Simulation summary

HfCoNiSi3 (R3m), +1% biaxial strain in the (0001) plane by DFT (LDA) => density of states within about 0.2 eV of the Fermi level 0.367 states/eV per atom